DFT results

Task: estimate the PET-OMAD-S (machine-learned potential) result for AuAlSe2 (space group P42/m).
Answer: volume per atom 27.0 Å³ per atom